HfTiO4 in C2/m by DFT-r2SCAN => lowest optical phonon at the zone centre (negative if imaginary) 48.62 cm⁻¹
tetragonal LiCuHgSiS4 in I-4 by PET-MAD-S 1.6 (machine-learned potential) => lowest optical phonon at the zone centre (negative if imaginary) 49.93 cm⁻¹
tetragonal CuO in P4_2/mmc, under biaxial strain of +4.5% in the (100) plane by DFT-HSE06 => lowest optical phonon at the zone centre (negative if imaginary) 90.99 cm⁻¹
trigonal Sc3Zn2Ge in P-3m1 by DFT-PBEsol => lowest optical phonon at the zone centre (negative if imaginary) 106.3 cm⁻¹